compound	symmetry	functional	result
CdTiVO4	Cm	r²SCAN	atomic volume 11.1 Å³/atom
Pd-Sn-Bi compound PdSn₃Bi₃	I4mm	OFR2	DOS within ~0.2 eV of E_F 0.558 states/eV per atom